Au6Se5Tl4 (P31m) by r2SCANh → mean atomic volume 29.4 Å^3/atom
Cu16Ga15SbTe16S16 (P1) by r2SCANh → net magnetic moment μ 0.00 Bohr magnetons per atom
AlSiTe (R-3m), neutral Te vacancy, Te-rich by r2SCAN+rVV10 → ΔEf 2.87 eV
Li2W2O7 (lithium ditungstate) (P-1) by DFT (r2SCAN) → mass density 6.02 g/cm3, E_hull (compound itself excluded from the hull) -4 meV atom⁻¹, energy of cohesion 5.91 eV atom⁻¹
Au4Cu3Ga (Pmma) by DFT (r2SCAN) → net magnetic moment μ 0.00 Bohr magnetons per atom
Ti4MoC5 (P63/mmc) by DFT (r2SCAN) → heat of formation -0.85 eV atom⁻¹
SbSnY2(1 1 1) (Cmcm) by r2SCAN+rVV10 → vacuum work function 3.95 eV
N2OZr8(1 1 1) (C2/m) by r2SCAN+rVV10 → vacuum work function 3.31 eV
Mg5Nb5O17 (Pnnm) by DFT (r2SCAN) → mean atomic volume 12.2 Å^3/atom
AgGe3Te4 (Pm-3m) by r2SCAN+rVV10 → mean atomic volume 25.7 Å^3/atom
Ga2AlAsTe3 (Cm) by r2SCAN+rVV10 → mean atomic volume 28.4 Å^3/atom
Ti3ZnN (Cmcm), (010) surface by DFT (r2SCAN) (remark: on (010), next to Ti) → dissociative chemisorption energy of H2O with fragments on neighbouring sites at the r²SCAN level -2.51 eV